Simulation summary

Calculations on an YCu₄Si₃(102) slab (No. 123) with r²SCAN yield a work function of 4.3 eV. Calculations on Hg2SeS (P3m1) with r²SCAN+rVV10 yield a crystal density of 7.79 g/cm³, a decomposition energy ΔEd (compound minus competing phases) of 43 meV atom⁻¹, a cohesive energy of 2.02 eV atom⁻¹ and a Fermi-level density of states of 0.01 per eV per atom.